Simulation summary

With r2SCAN meta-GGA, we obtain for BaGeAs2O8 (C2/m, #12) (-2% biaxial strain parallel to (001)) (remark: doubtful: two programs disagree under PBEsol) an average nearest-neighbour interatomic distance of 1.781 Å. With r2SCAN meta-GGA, we obtain for KHCl2 (R-3m, #166) (at the lattice parameters of TlHCl2) an average nearest-neighbour interatomic distance of 1.980 Å and a ⟨d⟩ from the K site to its 6 NNs of 3.241 Å. Calculations on AlCuSe2 (P-4m2, #115) (at the lattice parameters of CuAlS2) with r2SCAN meta-GGA yield an average nearest-neighbour interatomic distance of 2.276 Å and a ⟨d⟩ from the Se site to its 4 NNs of 2.283 Å. Calculations on Ba2GaAl (R3m) (+4.5% biaxial strain in the (0001) plane, other dimensions held) with r2SCAN meta-GGA yield an average nearest-neighbour interatomic distance of 3.155 Å, a shortest center-to-vertex distance in the Al coordination polyhedron of 2.713 Å and a maximum distance from Al to its first-shell neighbors of 2.713 Å. Calculations on CdZr3C (Pm-3m, #221) (at the lattice parameters of Zr3InC) with r2SCAN meta-GGA yield an average nearest-neighbour interatomic distance of 2.473 Å and a ⟨d⟩ from the Cd site to its 12 NNs of 3.230 Å. Calculations on Ir2SnPb3 (Pn-3m) (+3% shear strain between [001] and [110]) with r2SCAN meta-GGA yield an average nearest-neighbour interatomic distance of 2.830 Å, a shortest center-to-vertex distance in the Ir coordination polyhedron of 2.827 Å and a maximum distance from Ir to its first-shell neighbors of 2.870 Å. With r2SCAN meta-GGA, we obtain for Mo2Si3C5 (R3m, #160) ((0001) plane strained biaxially by +2%, remaining dimensions unchanged) an average nearest-neighbour interatomic distance of 1.948 Å, a shortest center-to-vertex distance in the C coordination polyhedron of 1.912 Å and a maximum distance from C to its first-shell neighbors of 2.133 Å. With r2SCAN meta-GGA, we obtain for Au3GaSb2 (I4/mmm) (on the lattice of Au3InSb2) an average nearest-neighbour interatomic distance of 2.767 Å and a ⟨d⟩ from the Ga site to its 6 NNs of 2.859 Å. With r2SCAN meta-GGA, we obtain for AlGa3P2Sb2 (Cmm2, #35) (at the lattice parameters of Ga3AlP2As2) an average nearest-neighbour interatomic distance of 2.363 Å and a ⟨d⟩ from the Sb site to its 4 NNs of 2.507 Å. Calculations on ordered InAs0.4Sb0.6 (Imm2, #44) ((001) plane strained biaxially by -4.5%, remaining dimensions unchanged) with r2SCAN meta-GGA yield an average nearest-neighbour interatomic distance of 2.645 Å, a shortest center-to-vertex distance in the In coordination polyhedron of 2.582 Å and a maximum distance from In to its first-shell neighbors of 2.756 Å. Calculations on α-MgCl2 (R-3m, #166) (+3.6% [1-100]/[11-20] shear strain) with HSE06+D3 yield an average nearest-neighbour interatomic distance of 2.474 Å, a shortest center-to-vertex distance in the Mg coordination polyhedron of 2.474 Å and a maximum distance from Mg to its first-shell neighbors of 2.523 Å. Calculations on ordered PtGe0.5Si0.5 (Cm, #8) (at the lattice parameters of Sn2GeSi) with DFT (PBEsol) yield an average nearest-neighbour interatomic distance of 2.377 Å and a ⟨d⟩ from the Pt site to its 8 NNs of 3.042 Å. With r2SCAN meta-GGA, we obtain for SnLiNO (R3m, #160) (at the lattice parameters of LiGeNO) an average nearest-neighbour interatomic distance of 1.880 Å and a ⟨d⟩ from the Sn site to its 4 NNs of 1.959 Å. Calculations on Ag2POF5 (Imm2, #44) (at the lattice parameters of Ag2AsOF5) with r2SCAN meta-GGA yield an average nearest-neighbour interatomic distance of 1.765 Å and a ⟨d⟩ from the P site to its 6 NNs of 1.652 Å. Calculations on PdY (Cmcm, #63) (uniaxially strained by +2.4% along [010], zero transverse strain) with r2SCAN meta-GGA yield an average nearest-neighbour interatomic distance of 2.954 Å, a shortest center-to-vertex distance in the Pd coordination polyhedron of 2.924 Å and a maximum distance from Pd to its first-shell neighbors of 3.016 Å. With DFT (PBEsol), we obtain for InAgTe2 (R-3m, #166) (at the lattice parameters of AgBiTe2) an average nearest-neighbour interatomic distance of 3.017 Å and a ⟨d⟩ from the In site to its 6 NNs of 3.096 Å. Calculations on HgF (I4/mmm, #139) with r2SCAN+rVV10 (remark: doubtful: two programs disagree under rVV10) yield an average nearest-neighbour interatomic distance of 2.155 Å. Calculations on ThLi2K2O4 (C2/m, #12) ((001) plane strained biaxially by -2.25%, remaining dimensions unchanged) with DFT (PBEsol) yield an average nearest-neighbour interatomic distance of 2.149 Å, a shortest center-to-vertex distance in the Li coordination polyhedron of 1.896 Å and a maximum distance from Li to its first-shell neighbors of 2.089 Å. With r2SCAN meta-GGA, we obtain for Ga2InP3 (C2221, #20) (at the lattice parameters of InGa2As3) an average nearest-neighbour interatomic distance of 2.487 Å and a ⟨d⟩ from the P site to its 4 NNs of 2.519 Å. Calculations on ScGaSrS4 (P4/nbm, #125) (at the lattice parameters of SrGaAlS4) with r2SCAN meta-GGA yield an average nearest-neighbour interatomic distance of 2.448 Å and a ⟨d⟩ from the Sc site to its 4 NNs of 2.393 Å. Calculations on MoP2 (Cmc21, #36) (+4.5% [001]/[010] shear strain) with r2SCAN meta-GGA yield an average nearest-neighbour interatomic distance of 2.263 Å, a shortest center-to-vertex distance in the Mo coordination polyhedron of 2.470 Å and a maximum distance from Mo to its first-shell neighbors of 2.557 Å. Calculations on Zn3MgS2Te2 (R3m, #160) (at the lattice parameters of CdZn3S2Te2) with r2SCAN meta-GGA yield an average nearest-neighbour interatomic distance of 2.468 Å and a ⟨d⟩ from the Mg site to its 4 NNs of 2.719 Å. Calculations on Cu2Ru3W (P4/mmm, #123) (at the lattice parameters of WPt3Cu2) with r2SCAN meta-GGA yield an average nearest-neighbour interatomic distance of 2.663 Å and a ⟨d⟩ from the Ru site to its 12 NNs of 2.713 Å. With r2SCAN meta-GGA, we obtain for InAl2PBi2 (P3m1, #156) (at the lattice parameters of InAl2PSb2) an average nearest-neighbour interatomic distance of 2.590 Å and a ⟨d⟩ from the Bi site to its 4 NNs of 2.701 Å. With HSE06 hybrid DFT, we obtain for Ba2GeO4 (I4/mmm, #139) (uniaxially strained by +2% along [001], zero transverse strain) an average nearest-neighbour interatomic distance of 2.152 Å, a shortest center-to-vertex distance in the O coordination polyhedron of 1.870 Å and a maximum distance from O to its first-shell neighbors of 1.991 Å. Calculations on AlGa2Sb3 (I-4m2, #119) (uniaxially strained by +3.6% along [100], zero transverse strain) with r2SCAN meta-GGA yield an average nearest-neighbour interatomic distance of 2.680 Å, a shortest center-to-vertex distance in the Sb coordination polyhedron of 2.674 Å and a maximum distance from Sb to its first-shell neighbors of 2.717 Å. Calculations on FePtF6 (R-3) with r2SCAN meta-GGA (remark: doubtful: two programs disagree under PBEsol) yield an average nearest-neighbour interatomic distance of 1.962 Å, a cell length a of 5.046 Å and a ⟨d⟩ from the Fe site to its 6 NNs of 1.954 Å. Calculations on Ag2S (P212121, #19) (at the lattice parameters of Ag2Se) with r2SCAN meta-GGA yield an average nearest-neighbour interatomic distance of 2.611 Å and a ⟨d⟩ from the S site to its 6 NNs of 2.718 Å. With HSE06 hybrid DFT, we obtain for Tl2HgSiSe4 (I-42m) (+1.2% shear strain between [110] and [001]) an average nearest-neighbour interatomic distance of 2.612 Å, a shortest center-to-vertex distance in the Tl coordination polyhedron of 3.360 Å and a maximum distance from Tl to its first-shell neighbors of 4.091 Å. With r2SCAN meta-GGA, we obtain for SrO2 (C2/c) (-2.25% biaxial strain in the (001) plane, other dimensions held) an average nearest-neighbour interatomic distance of 1.824 Å, a shortest center-to-vertex distance in the O coordination polyhedron of 1.493 Å and a maximum distance from O to its first-shell neighbors of 1.493 Å. Calculations on Sn2TiS2Se4 (P-3m1) (+3% biaxial strain in the (0001) plane, other dimensions held) with r2SCAN+D3(BJ) yield an average nearest-neighbour interatomic distance of 2.646 Å, a shortest center-to-vertex distance in the Se coordination polyhedron of 2.709 Å and a maximum distance from Se to its first-shell neighbors of 2.710 Å. With r2SCAN+D3(BJ), we obtain for PbBaI (R-3m, #166) (uniaxially strained by +3% along [11-20], zero transverse strain) an average nearest-neighbour interatomic distance of 3.328 Å, a shortest center-to-vertex distance in the Ba coordination polyhedron of 3.431 Å and a maximum distance from Ba to its first-shell neighbors of 3.568 Å.